Simulation summary

| Compound | Symmetry | Method | Result |
|---|---|---|---|
| cubic Nb3Ti | #225 | DFT (r2SCAN) | imaginary part of the dielectric constant due to interband transitions at 0.5 eV 79; imaginary part of the dielectric constant due to interband transitions at 0.75 eV 32; imaginary part of the dielectric constant due to interband transitions at 1 eV 21; imaginary part of the dielectric constant due to interband transitions at 1.25 eV 21; imaginary part of the dielectric constant due to interband transitions at 1.5 eV 18; imaginary part of the dielectric constant due to interband transitions at 2 eV 16 |
| hexagonal Co4PrB | #191 | DFT (r2SCAN) | imaginary part of the dielectric constant due to interband transitions at 0.5 eV 86; imaginary part of the dielectric constant due to interband transitions at 0.75 eV 56; imaginary part of the dielectric constant due to interband transitions at 1 eV 43; imaginary part of the dielectric constant due to interband transitions at 1.25 eV 32; imaginary part of the dielectric constant due to interband transitions at 1.5 eV 31; imaginary part of the dielectric constant due to interband transitions at 2 eV 23 |
| rhombohedral trinickel tetraselenide | #166 | r2SCAN+rVV10 | imaginary part of the dielectric constant due to interband transitions at 3 eV 7.1; imaginary part of the dielectric constant due to interband transitions at 5 eV 6.4 |
| Sc2Ru3Al | P63/mmc | DFT (r2SCAN) | imaginary part of the dielectric constant due to interband transitions at 0.5 eV 93; imaginary part of the dielectric constant due to interband transitions at 0.75 eV 55; imaginary part of the dielectric constant due to interband transitions at 1 eV 49; imaginary part of the dielectric constant due to interband transitions at 1.25 eV 45; imaginary part of the dielectric constant due to interband transitions at 1.5 eV 34; imaginary part of the dielectric constant due to interband transitions at 2 eV 24 |
| orthorhombic Cu3La2Ge | #69 | DFT (r2SCAN) | imaginary part of the dielectric constant due to interband transitions at 0.5 eV 66; imaginary part of the dielectric constant due to interband transitions at 0.75 eV 57; imaginary part of the dielectric constant due to interband transitions at 1 eV 40; imaginary part of the dielectric constant due to interband transitions at 1.25 eV 25; imaginary part of the dielectric constant due to interband transitions at 1.5 eV 18; imaginary part of the dielectric constant due to interband transitions at 2 eV 15 |
| AgZn3Ga4 | C2/m | DFT (r2SCAN) | imaginary part of the dielectric constant due to interband transitions at 3 eV 8.3; imaginary part of the dielectric constant due to interband transitions at 5 eV 2.0 |
| hexagonal Ni2SrSi | #194 | DFT (r2SCAN) | imaginary part of the dielectric constant due to interband transitions at 3 eV 7.0; imaginary part of the dielectric constant due to interband transitions at 5 eV 4.5 |
| cubic ZnCuPtPd | #216 | DFT (r2SCAN) | imaginary part of the dielectric constant due to interband transitions at 3 eV 11; imaginary part of the dielectric constant due to interband transitions at 5 eV 6.0 |
| Y2PdZn | P4/mmm | DFT (r2SCAN) | imaginary part of the dielectric constant due to interband transitions at 0.5 eV 48; imaginary part of the dielectric constant due to interband transitions at 0.75 eV 30; imaginary part of the dielectric constant due to interband transitions at 1 eV 24; imaginary part of the dielectric constant due to interband transitions at 1.25 eV 16; imaginary part of the dielectric constant due to interband transitions at 1.5 eV 10; imaginary part of the dielectric constant due to interband transitions at 2 eV 8.8 |
| Y3Au4Si2 | C2/m | DFT (r2SCAN) | imaginary part of the dielectric constant due to interband transitions at 0.5 eV 36; imaginary part of the dielectric constant due to interband transitions at 0.75 eV 51; imaginary part of the dielectric constant due to interband transitions at 1 eV 45; imaginary part of the dielectric constant due to interband transitions at 1.25 eV 31; imaginary part of the dielectric constant due to interband transitions at 1.5 eV 26; imaginary part of the dielectric constant due to interband transitions at 2 eV 15 |
| cubic InZnMgY | #216 | DFT (r2SCAN) | imaginary part of the dielectric constant due to interband transitions at 0.5 eV 96; imaginary part of the dielectric constant due to interband transitions at 0.75 eV 82; imaginary part of the dielectric constant due to interband transitions at 1 eV 51; imaginary part of the dielectric constant due to interband transitions at 1.25 eV 19; imaginary part of the dielectric constant due to interband transitions at 1.5 eV 12; imaginary part of the dielectric constant due to interband transitions at 2 eV 27 |
| SnAsTe3 | R3m | r2SCAN+rVV10 | imaginary part of the dielectric constant due to interband transitions at 3 eV 20; imaginary part of the dielectric constant due to interband transitions at 5 eV 3.2 |
| tetragonal Pd7MnAs2 | #139 | DFT (r2SCAN) | imaginary part of the dielectric constant due to interband transitions at 0.5 eV 69; imaginary part of the dielectric constant due to interband transitions at 0.75 eV 33; imaginary part of the dielectric constant due to interband transitions at 1 eV 26; imaginary part of the dielectric constant due to interband transitions at 1.25 eV 25; imaginary part of the dielectric constant due to interband transitions at 1.5 eV 24; imaginary part of the dielectric constant due to interband transitions at 2 eV 20 |
| HfRh8 | I4/mmm | DFT (r2SCAN) | imaginary part of the dielectric constant due to interband transitions at 3 eV 19; imaginary part of the dielectric constant due to interband transitions at 5 eV 7.3 |
| hexagonal Pd6Sb2P | #189 | DFT (r2SCAN) | imaginary part of the dielectric constant due to interband transitions at 3 eV 12; imaginary part of the dielectric constant due to interband transitions at 5 eV 6.3 |
| tetragonal Ir2NiYB | #123 | DFT (r2SCAN) | imaginary part of the dielectric constant due to interband transitions at 3 eV 14; imaginary part of the dielectric constant due to interband transitions at 5 eV 9.8 |